{"compound": "Zr2W4Al3C3", "space_group": "C2/c", "method": "r2SCAN", "computed band gap with spin-orbit coupling [eV]": 0.00}
{"compound": "C36 MgNi2", "space_group": "P63/mmc", "method": "r2SCAN", "log moment slope with log volume": 2.48, "hydrostatic bulk modulus [GPa]": 137}
{"compound": "Y₂RhAl₃", "space_group": "R3̄m", "method": "r2SCAN", "quadrupole coupling size (Al) [MHz]": 4.54, "highest NQR line (Al) [MHz]": 1.22}
{"compound": "Sc2Fe9Ga8", "space_group": "R-3m", "method": "r2SCAN", "mean Bader basin volume (Sc) [Å³]": 11.3, "mean Bader basin volume (Fe) [Å³]": 13.1, "mean Bader basin volume (Ga) [Å³]": 16.2}
{"compound": "magnesium telluromolybdate (MgMoTeO₆)", "space_group": "P2₁2₁2", "method": "r2SCAN+rVV10 shifted to the HSE06 gap", "refractive index at 589 nm (along a)": 2.21, "refractive index at 589 nm (along b)": 2.30, "refractive index at 589 nm (along c)": 2.05}
{"compound": "Ca₂Au₃GaAl₄", "space_group": "P4̄m2", "method": "r2SCAN", "wavelength (dip in reflectance) [nm]": 740, "reflectance (dip in reflectance) [%]": 60}
{"compound": "CaSb₃F₁₅", "space_group": "P2₁2₁2₁", "method": "r2SCAN shifted to the HSE06 gap", "refractive index at long wavelengths": 1.45, "electronic permittivity": 2.11, "refractive index at 589 nm": 1.46, "birefringence at long wavelengths": 0.010, "birefringence at 589 nm": 0.012, "Abbe number": 57}
{"compound": "Ca2Zn", "space_group": "I4/mmm", "method": "r2SCAN", "interband ε2 (3 eV)": 2.8, "interband ε2 (5 eV)": 3.5}
{"compound": "BiSc₅Te₄", "space_group": "Immm", "method": "r2SCAN+rVV10", "colour CIELAB (L*)": 59, "colour CIELAB (a*)": 2, "colour CIELAB (b*)": -5, "colour CIELAB (C*)": 5}
{"compound": "La6GeAs3S2", "space_group": "C2/m", "method": "r2SCAN+rVV10", "wavelength (dip in reflectance) [nm]": 690, "reflectance (dip in reflectance) [%]": 26}
{"compound": "HfIrGa", "space_group": "Pnma", "method": "r2SCAN", "energy of formation [eV per atom]": -0.88}
{"compound": "MgAg2Al", "space_group": "P4/mmm", "method": "r2SCAN", "nearest neighbours (Ag–Al) [Å]": 2.80, "nearest neighbours (Mg–Ag) [Å]": 2.80}